CsZrVF₇ (Cmcm, No. 63)
functional: r²SCAN
crystal density: 4.33 g/cm3
cohesive energy per atom: 5.30 eV atom⁻¹

Cs₈Co₂S₆Br₃ (P1, No. 1)
functional: r²SCAN+rVV10
crystal density: 4.00 g/cm3
energy relative to competing phases: 63 meV per atom
cohesive energy per atom: 3.36 eV atom⁻¹

Co2SiO4 (Fd-3m)
functional: r²SCAN+U
crystal density: 5.15 g/cm3
experiment: density 5.173 g/cm³ (γ (spinel), 296 K, X-ray diffraction)

dicopper trioxide (Cu₂O₃) (R3̄c, No. 167)
functional: r²SCAN+rVV10
crystal density: 6.26 g/cm3
energy relative to competing phases: 54 meV per atom
cohesive energy per atom: 3.98 eV atom⁻¹

CrO3 (Ama2)
functional: r²SCAN
crystal density: 2.82 g/cm3
cohesive energy per atom: 4.64 eV atom⁻¹
experiment: density 2.8 g/cm³, cohesive energy 1733.6 kJ/mol (298 K)

Ba₂ThF₈ (I4/mmm, No. 139)
functional: r²SCAN
crystal density: 4.84 g/cm3
energy relative to competing phases: 44 meV per atom
cohesive energy per atom: 5.84 eV atom⁻¹

MnFe2Al5 (I4/mmm)
functional: r²SCAN
crystal density: 4.65 g/cm3
energy relative to competing phases: 60 meV per atom
cohesive energy per atom: 4.03 eV atom⁻¹
density of states at the Fermi level: 0.49 per eV per atom

Hf₂Nb₃Ir₃ (P6₃/mcm, No. 193)
functional: r²SCAN
crystal density: 14.12 g/cm3
cohesive energy per atom: 7.11 eV atom⁻¹
density of states at the Fermi level: 1.018 per eV per atom

Hf₂VW₃ (R3̄m, No. 166)
functional: GGA-PBE
crystal density: 14.87 g/cm3
energy relative to competing phases: -34 meV per atom
cohesive energy per atom: 7.39 eV atom⁻¹
density of states at the Fermi level: 0.51 per eV per atom

tetragonal hafnium dioxide
functional: GGA-PBE
crystal density: 10.22 g/cm3
energy relative to competing phases: 58 meV per atom
cohesive energy per atom: 7.63 eV atom⁻¹
experiment: HfO2 (phase not stated): density 10.108 g/cm³ (X-ray diffraction), cohesive energy 7.815 eV per atom (heats of formation)

Li₂VBr₂Cl₂ (Cmmm, No. 65)
functional: r²SCAN
crystal density: 3.32 g/cm3
energy relative to competing phases: 10 meV per atom
cohesive energy per atom: 3.60 eV atom⁻¹

Pm₂Nb₃O₁₀ (I4/mmm, No. 139)
functional: r²SCAN
crystal density: 6.51 g/cm3
energy relative to competing phases: 205 meV per atom
density of states at the Fermi level: 0.10 per eV per atom

Ac₂TlSb₄ (P4̄m2, No. 115)
functional: r²SCAN+rVV10
crystal density: 8.13 g/cm3
cohesive energy per atom: 3.84 eV atom⁻¹
density of states at the Fermi level: 0.488 per eV per atom

EuSiF6 (R-3)
functional: r²SCAN+rVV10
crystal density: 4.73 g/cm3
energy relative to competing phases: 50 meV per atom
cohesive energy per atom: 5.32 eV atom⁻¹

SrGa₄ (I4/mmm, No. 139)
functional: GGA-PBE
crystal density: 5.58 g/cm3
energy relative to competing phases: -49 meV per atom
cohesive energy per atom: 2.84 eV atom⁻¹
density of states at the Fermi level: 0.24 per eV per atom

Rb₄Sn₉ (I4mm, No. 107)
functional: GGA-PBE
crystal density: 4.16 g/cm3
energy relative to competing phases: -50 meV per atom
cohesive energy per atom: 2.66 eV atom⁻¹